Within r2SCAN+rVV10, monoclinic cesium calcium cadmium selenide (Cs2CaCd2Se4) (C2/m) is found to have a formation energy from the elements of -1.38 eV per atom. monoclinic AuGeTe3 (C2/m) was studied in r2SCAN+rVV10, where its formation energy from the elements equals 0.00 eV per atom. orthorhombic Tl4TeSe2 (Cmcm) was studied in r2SCAN+rVV10, where its formation energy from the elements equals -0.34 eV per atom. Within r²SCAN, tetragonal LaYSn intermetallic (I4/mmm) is found to have a formation energy from the elements of -0.77 eV per atom. Within r²SCAN, monoclinic sodium copper protactinium selenide (Na2Cu2PaSe4) (C2/m) is found to have a formation energy from the elements of -1.11 eV per atom. Within r2SCAN+U, triclinic rubidium cobalt neptunium oxide (Rb2CoNp3O12) (P1) is found to have a formation energy from the elements of -2.44 eV per atom. orthorhombic La3Ni intermetallic (Cmcm) was studied in r²SCAN, where its formation energy from the elements equals -0.14 eV per atom. When La3Ni (Pnma) is measured, the formation enthalpy is -52.1 kJ/mol. Within r2SCAN+rVV10, orthorhombic ordered Cs0.5Li0.5CuI2 (I222) is found to have a formation energy from the elements of -0.82 eV per atom.